First-principles data

With DFT (PBEsol), we obtain for In-site Cd (Cd_In) in Cu2GaInO4 (copper gallium indium oxide) [P-3m1] (1 of 4 replaced) a substitution energy of 1.92 eV.
With DFT (LDA), we obtain for Sn3SiS8 [C2/m] an electron effective mass m* of 0.37 m₀.
Calculations on O3-NaCoO2 [R-3m] with DFT (r2SCAN) yield a calculated lowest direct band-gap energy E_dir of 1.875 eV.
Calculations on neutral interstitial Ag (Ag_i) in BaAg2O2 (barium silver oxide) [I41/amd] (relative to the pure elements, supercell of 30 atoms) with DFT (r2SCAN) yield an energy of formation of 2.38 eV.
With DFT (r2SCAN), we obtain for a neutral B vacancy (V_B) in WB4 (tungsten boride) [Immm] (40-atom supercell) a density of states within about 0.4 eV of the Fermi energy of 0.171 states/eV per atom.
Calculations on FePt2Ni intermetallic [P4/mmm] with DFT (PBE) yield a unit-cell edge length a of 2.717 Å, a unit-cell edge length c of 7.418 Å, a density ρ of 15.30 g/cm3, an avg. NN distance rNN of 2.669 Å and a minimum distance between any two atoms of 2.667 Å. In the lab, it shows a = 3.871, c = 3.635 Å (ferronickelplatinum) and a density of 15.39 g/cm³ (ferronickelplatinum, calculated from X-ray cell).
With DFT (PBE), we obtain for a (0001)-oriented surface of Sc2O3 (scandium oxide) [P-3m1] (11.1 Å slab) an ionization energy of 6.91 eV.
Calculations on V6FeNi intermetallic [Pm-3] with AM05 yield a density of states within about 0.4 eV of the Fermi energy of 0.980 states/eV per atom.
With DFT (PBEsol), we obtain for MgGeN2(11-20) [R3m] (4.8 Å slab) an electron affinity of 4.45 eV.
With DFT (PBE), we obtain for C-site P (P_C) (3-fold site) in WSiC2 [R3m] (x_P = 25%) a unit-cell edge length a of 3.176 Å, a unit-cell edge length c of 18.00 Å, a mean dopant–neighbour distance over the 3 closest atoms of 2.204 Å and a relative change in mean atomic volume of 11.27 %.
Calculations on a (11-20)-oriented surface of PbSnSb2 (lead tin antimonide) [R3m] (8.3 Å slab) with DFT (PBE) yield a work function Φ of 3.69 eV.
Calculations on CsCdI2Br [P4/mmm] with DFT (LDA) (remark: doubtful: the cell and its end members may not have kept one structure) yield an E_mix (ref. CsCdBr3 and CsCdI3, both Pm-3m) of 6.256 meV atom⁻¹.